With r²SCAN+rVV10, we obtain for Ag<sub>3</sub>I<sub>6</sub>In (No. 4) a density of 5.36 g/cm³, an energy above competing phases of 30 meV/atom and a cohesive energy of 2.44 eV/atom.
In the lab, NbN (NaCl type, Fm-3m) shows a cohesive energy of 7.405 eV per atom. In the lab, NbN (δ, cubic, B1 (rock-salt), Fm-3m) shows a density of 8.47 g/cm³ (calculated from X-ray lattice constants). Calculations on epsilon-NbN (P63/mmc) with r2SCAN yield a density of 8.29 g/cm³, a cohesive energy of 6.77 eV/atom and a states at Fermi level of 0.439 per eV per atom.